{"formula": "RaMg2S3", "sg": "Immm", "xc": "DD-r²SCANH", "theoretical widest gap near the Fermi level [eV]": 3.931, "theoretical gap between filled and empty levels [eV]": 3.931}
{"formula": "MnCoPt4Ni8", "sg": "P-1", "xc": "MACE-MPA-0 (machine-learned potential)", "bulk modulus [GPa]": 210}
{"formula": "In3TiSn2O6", "sg": "C2/m", "xc": "r²SCAN", "net magnetic moment [μB/atom]": 0.09}
{"formula": "Fe3Co4Pd3", "sg": "P3m1", "case": "Cu at the Pd position (site 3 of 3), 16.7% Cu substitution", "xc": "LDA", "density of states within about 0.4 eV of the Fermi level [states/eV per atom]": 1.314, "spin polarisation near the Fermi level [%]": -41.14, "net spin moment of the cell [μB]": 30.39, "largest spin moment on one atom [μB]": 2.618}